scandium at the coincidence-lattice interface between the (110) face of Mo and the (0001) face of Ru (areal solute density 1/1.05 nm⁻², commensurate 15:16 surface cells, θ = 24.7°, ε(Ru) = 3%, 0.9%) was studied in DFT-r2SCAN (remark: this method missed its lab check; an idealized interface, with no sites tried inside the Ru), where its effect of solute on work of separation, per solute atom, Rice-Wang (positive = cohesion-enhancing, negative = embrittling), Ru-side fracture surface carrying the solute equals -0.91 eV and its W_sep(segregated) − W_sep(clean), solute on the Ru free surface equals -0.14 J m⁻².
RuH2(PF3)4* → RuH2(PF3)3* + PF3* on Al/RuAl(100) (Al-terminated substrate, 14.9 added Al/nm²) (simulation cell of 1.61 nm² in the surface plane) was studied in RPBE//rev-vdW-DF2 (remark: the layer is metastable; the reactant is unbound in this method, so this means little), where its intrinsic activation energy of the surface step, from the adsorbed reactant equals 0.67 eV.
a silicon monovacancy near the interface of Si2N2O with the (001) face of silicon (d = 9.0 Å into Si from interface 2, 4 bonded Si neighbours) was studied in DFT-r2SCAN (remark: one site in one model; one charge is only metastable; a nearby site is lower; a lower state of another sort isn't counted; the same calculation in HSE06 missed its lab check), where its E(+2/+1) − E_V, with E_V of Si equals -0.21 eV.
one adsorbed Si atom on an Cu(110) substrate was studied in transition-state theory on RPBE with r²SCAN+rVV10's prefactor (remark: the same calculation in r2SCAN+rVV10 missed its lab check on barriers), where its rate constant k_hop(25 °C) per path, second easiest direction equals 3e-12 s⁻¹, its rate constant k_hop(100 °C) per path, second easiest direction equals 2.2e-07 s⁻¹, its rate constant k_hop(250 °C) per path, second easiest direction equals 0.077 s⁻¹ and its rate constant k_hop(400 °C) per path, second easiest direction equals 92 s⁻¹.
Cr on Zn's site in wurtzite ZnO [P63mc] (charge +2, 2 unpaired electrons, no free-carrier scattering, 1e20 defects/cm³, averaged over directions) was studied in r²SCAN + T-matrix and Boltzmann transport (remark: this method missed its lab check on dopants that give free carriers; leaves out scattering by the defect's spin or reorientation), where its lattice thermal conductivity at room temperature with defect scattering from the mass difference only equals 47.4 W m-1 K-1.
Within r²SCAN+rVV10//rev-vdW-DF2, SiH3N(CH3)2 adsorbed on Si-terminated NbSi2(10-12) precovered with 16.9 Nb per nm² (1.53 nm² cell) (remark: the same calculation in rev-vdW-DF2 missed its lab check on clean surfaces; the surface itself rearranges; the layer rearranges into a lower form than its reference; an adsorbed state may be short-lived; it may split as it lands; the layer is metastable) is found to have an E_ads (negative if bound) of -3.51 eV.
Within r²SCAN + T-matrix, As_{Mg} in MgO (in the q = +3 charge state) (remark: not checked against measurements; the defect's scattering is probably a little low; a charged defect's resonance can depend on the cell's size) is found to have a lowest resonance frequency in phonon scattering from the phase shifts, including broad resonances of 11 THz.
F on O's site next to Si on Hf's site in HfO2 [Pca21] (charge 0, spin 1/2, on the O site with 3 Hf at a mean 2.10 Å, about C1 symmetry) was studied in DD-PBE0 on HSE06 geometries (remark: this charge is never the stable one; the electron may be partly the host's own), where its integrated spin density summed over all F sites equals 0.04 electrons, its integrated spin density summed over all Hf sites equals 0.04 electrons, its integrated spin density summed over all O sites equals 0.32 electrons and its integrated spin density summed over all Si sites equals 0.59 electrons.
Within LAK on r²SCAN geometries, In2O3 (Ia-3) with F on 1.04% of the O sites (4.8×10²⁰ cm⁻³) (periodic array of neutral dopants, at the undoped r2SCAN lattice, no spin-orbit coupling) (remark: the same calculation in HSE06 missed its lab check) is found to have a calculated ΔE_g (undoped host, same electron density, jellium background) of -0.002 eV, a shift of the absorption edge to higher energy in the dopant-free host with the same number of extra electrons in jellium of 0.820 eV, an optical effective mass of the undoped host with the same number of electrons added in a jellium background of 0.334 m_e and an unscreened plasma frequency of the undoped host with the same number of electrons in a jellium background of 1.40 eV.
Within RPBE on rescaled r²SCAN geometries, a self-supporting film (orientation (01-12), thickness 1.48 nm) of trigonal Pt2Al3 [#164] (21-atomic-layer-thick film) (remark: this method missed its lab check on elements' work functions) is found to have a work function of 4.55 eV.
Within PBE0-D3(BJ)//ωB97X-D3(BJ), the gas-phase protolysis TiHCl3 + H2 → TiH2Cl2 + HCl (remark: the same calculation in ωB97M-V missed its lab check on transition metals' reaction enthalpies) is found to have a 298 K reaction enthalpy of 185.2 kJ/mol.
Within DFT-r2SCAN, a substitutional fluorine impurity (F_O) in an amorphous oxide of In and Zn in the atomic ratio 2:1 (on a threefold-coordinated O site with In neighbors at 2.09, 2.09 and 2.12 Å in the pristine host) (remark: a learned potential made the glass; not checked against measurements; one site in one model) is found to have a Fermi level, counted upwards from the conduction band minimum, at which the ion takes two electrons and parts into a neutral O vacancy and a distant ion (charge +1) of 1.12 eV.
Within r²SCAN+rVV10, the band of the Zn-O stretch of O bonded to Hf and Zn (one mode per cell) at the reacting site after the step Zn-O-H* + Hf(NMe2)4 → Zn-O-Hf(NMe2)3* + HNMe2 (earlier: ZnMe2 binds at O-H and loses Me as CH4, then H2O replaces the grafted group's Me with OH, releasing CH4) on OH-terminated α-cristobalite SiO2(101) with 4.9 single Si-OH groups per nm² (lateral cell size 1.6 nm²) (remark: not checked against measurements; the product may have lower forms) is found to have an IR intensity per cell from the dynamic dipole normal to the surface of 27 km/mol.
The Li_{Ga}–Mg_{Ga} complex in GaN (charge -1, C1 but nearly Cs symmetry, atom: the defect's Li, with 4 N as neighbours) was studied in DFT-r2SCAN (remark: a nearby empty level may soften the modes too much), where its highest local vibrational mode (LVM) frequency with only this atom allowed to move equals 483 cm⁻¹, its Einstein wavenumber along the intermediate principal axis (all other atoms fixed) equals 388 cm⁻¹ and its Einstein-oscillator wavenumber ν̃_E for one atom vibrating along its axis of smallest force constant in an otherwise rigid lattice equals 331 cm⁻¹.
Within r²SCAN-D4/SMD//B3LYP-D4, the splitting of the germanium–oxygen bond of Ge(OH)3-OSiH3, a cluster mimicking the oxide formed from SiGe, by a water molecule in aqueous solution (in water alone, 1 additional explicit solvent water, associative mechanism) (remark: this method missed its lab check) is found to have a free energy of activation ΔG_act (25 °C, max. rise from reactants or any prior minimum) of 62.3 kJ/mol and a log10 of the reaction rate per bond in 1/s from the Eyring equation for pure water at 25 °C of 1.9.
Within ωB97X-D3(BJ), the transition state of the gas-phase ligand exchange Ti(CH3)2Cp2 + AlCl3 → Ti(CH3)2CpCl + AlCpCl2 (step 2 of 2 on the singlet surface) is found to have an abs(ν_imag) of 137 cm⁻¹ and a Hirshfeld charge of the first reactant fragment of 0.21 e.